| Formula | Symmetry | Case | Functional | Calculated band gap E_g [eV] |
|---|---|---|---|---|
| Hf₂Zr₄C₃N₃ | #8 | cell parameters taken from Hf₂Ti₄C₃N₃ | r2SCAN | 0.00 |